Computed values

Li2LaInSe4 in #121; r2SCAN; hydrogenic donor binding energy: 48.4 meV; effective Bohr radius of a hydrogenic donor: 7.3 Å; static relative permittivity ε_r screening a point charge: 20.8